DFT results

r²SCAN predicts that SrNiN (space group Pnma, orthorhombic) has an energy of formation of -0.7 eV/atom. r2SCAN+DMFT at 600 K predicts that Ba6Ni5O15 (space group R32) has a magnetic ions' share of the states at the poorer edge of that gap of 0.00 %. diffusion Monte Carlo on cohesion (with LDA's fixed nodes) predicts that Na3Ca4(PO4)3(TeO3) (space group P63) has a cohesive energy by diffusion Monte Carlo of 5.23 eV per atom. r2SCAN+rVV10 gives Rb2HgSnS4 (space group I-42m, tetragonal) a net moment of 0.0 μB/atom. r²SCAN predicts that the (01-12) face of ordered W0.875Mo0.125 (space group R-3m, rhombohedral) has a work function of 4.8 eV. r²SCAN gives the (102) surface of LaPd2GeSb (space group P4/nmm) a work function of 4.2 eV. PBEsol+DMFT at 600 K with a fixed double counting, paramagnetic gives Fe6Zn5 (space group C2/m, monoclinic) (double counting: fixed, bands: pbesol, kelvin: 600) a paramagnet's gap by DMFT of 0.0 eV, a paramagnet's largest lasting local moment along one axis by DMFT of 2.02 μB and a largest instantaneous local moment along one axis by DMFT of 2.42 μB. r²SCAN gives yttrium trinitrate (space group P21/c, monoclinic) a shear modulus of 13 GPa and a Young's modulus of 32 GPa. r²SCAN gives the (21-30) face of Nb3Se4 (space group P63/m, hexagonal) a surface energy of 0.8 J/m2. r²SCAN gives the (111) face of antiperovskite Ti3TlC a work function of 4.5 eV. HSE gives AgCd2F5 (space group P3m1) a theoretical band gap of 2.3 eV. r²SCAN predicts that Sc3MgCo2 (space group P4/mmm, tetragonal) has an energy of formation of -0.3 eV/atom.